Simulation summary

hydroxyl-covered α-Al2O3(1-102) with terminal OH at 4.1/nm² and bridge-bonded OH at 4.1/nm², band of the O-H stretch of hydrogen-bonded OH bonded to three Al (the lower in wavenumber of 2 such; one mode per cell) at the reacting site after the step O-H* + HfCl4 → O-HfCl3* + HCl, 1.2 nm² supercell
functional: r2SCAN+rVV10
remark: not checked against measurements; the product may have lower forms
out-of-plane IR intensity per cell: 120 km/mol

α-cristobalite SiO2(101) with 4.9 single silanols per nm², band of the Si-O stretch of OH bonded to Si (mixed with the motion of the slab's own bonds; 2 modes per cell) at the reacting site before the step O-HfI3* + H2S → O-HfI2(SH)* + HI (earlier: HfI4 binds at O-H and loses I as HI), 1.6 nm² cell
functional: PBEsol
remark: not checked against measurements; rough, from few k-points
IIR per cell (in-plane, x + y): 210 km/mol

hydroxylated (-111) surface of monoclinic HfO2 with 2.3 terminal OH/nm² and 2.3 bridging OH/nm², band of the bend of OH bonded to two Hf (the 3rd highest in wavenumber of 5 such; 2 modes per cell) at the reacting site before the step O-H* + RuCp2 → O-Ru(C5H5)* + CpH, 1.3 nm² supercell
functional: rev-vdW-DF2
remark: not checked against measurements
out-of-plane IR intensity per cell: 6.8 km/mol

β-Si3N4(0001) with 6.0 NH2 and 6.0 NH per nm², band of the rock of CH3 bonded to N (the higher in wavenumber of 2 such; 3 modes per cell) at the reacting site after the step N-H* + Hf(NMe2)4 → N-Hf(NMe2)3* + HNMe2, 1.5 nm² cell
functional: PBEsol
remark: not checked against measurements; the product may have lower forms
out-of-plane IR intensity per cell: 13 km/mol

bare amorphous InGaZnO4, band of the antisymmetric C-H stretch of CH3 bonded to Al (2 modes per cell) at the reacting site after the step AlMe2* → AlMe* + Me* (earlier: AlMe3 monomer dissociates at its bond to Me), 1.2 nm² cell
functional: r2SCAN+rVV10
remark: not checked against measurements; one small patch, and a learned potential made the glass; the product may have lower forms
out-of-plane IR intensity per cell: 2.9 km/mol

Si (001) (2×1 phase, H-capped elsewhere), band of the scissor of NH2 bonded to Ge (one mode per cell) at the reacting site after the step NH3(g) → NH2* + H* (at the two atoms of one dimer (bare Ge and bare Ge)), 2.4 nm² supercell
functional: r2SCAN+rVV10
remark: not checked against measurements; the product may have lower forms
out-of-plane IR intensity per cell: 2.4 km/mol

uncovered (110) face of molybdenum, band of the in-plane vibration of H bonded to three Mo (the higher in wavenumber of 2 such; one mode per cell) at the reacting site before the step Et* + H* → C2H6 (earlier: C2H6 dissociates at a bond to H), 1.1 nm² supercell
functional: rev-vdW-DF2
remark: not checked against measurements
out-of-plane IR intensity per cell: 0.2 km/mol

NH2/OH/NH-terminated amorphous Si2N2O (1.7, 3.4 and 3.4 groups/nm², respectively), band of the Si-N stretch of NH2 bonded to Si (2 modes per cell), 1.2 nm² supercell
functional: PBEsol
remark: not checked against measurements; one small patch, and a learned potential made the glass
out-of-plane IR intensity per cell: 52 km/mol